Calculated properties

When a neutral lanthanum-on-barium antisite (LaBa) in BaLa2O4 (No. 63) (relative to the pure elements, supercell of 28 atoms) is calculated with DFT (PBEsol), the E_f is -0.2 eV.
We ran SOGGA on a titanium-for-copper substitution (TiCu) in cubic copper(I) nitride (sublattice concentration 1/24) (remark: doubtful) and found that its net spin magnetisation per cell is 1.054 μ_B.